MgIrZn2 (I4/mmm) / hybrid DFT (HSE06) / Θ_D (elastic) 312.7 K
GaAl2N3 (I-4m2), +1.6% uniaxial strain along [100] / PET-OMat-S (machine-learned potential) / direction-averaged lattice contribution to the thermal conductivity at 300 K 103.8 W/(m K) / in-plane (⊥ c) lattice thermal conductivity at 300 K 121.7 W/(m K) / mean phonon thermal conductivity κ_ph at 300 K, excluding phonon-isotope scattering 108.3 W/(m K)
Li2CaOSe (P4/mmm) / MS-PBEl / enthalpy of formation -1.87 eV/atom
ordered Cd0.5Zn0.5SnBi2 (I-4), at 4.5 GPa / DFT (PBEsol) / cell volume per atom 32.6 Å3/atom